Computed values

GeHfO<sub>8</sub>Sn<sub>2</sub> [No. 35] | SevenNet-l3i5 (machine-learned potential) | bulk modulus 191 GPa